Computed values

Task: estimate the HSE06 hybrid DFT result for Au6CuSn12 intermetallic (space group #148) (remark: doubtful).
Answer: density of states within about 0.4 eV of the Fermi level 0.339 states/eV per atom